Calculated properties

We ran DFT-PBEsol on Sr2ZrPbO6 (Pmm2) and found that its average volume per atom is 14.7 Å3/atom.